First-principles data

BEEF-vdW run on cubic gold antimonide (Au2Sb) in Fm-3m finished: density of states within about 0.2 eV of the Fermi level = 0.326 states/eV per atom, mean Fermi velocity = 8.321 10⁵ m/s